| Formula | Space group | Theory | Bulk modulus [GPa] | observed |
|---|---|---|---|---|
| magnesite (MgCO3) | R-3c | r²SCAN+rVV10 | 122 | bulk modulus 102.8 GPa (magnesite, 298 K) |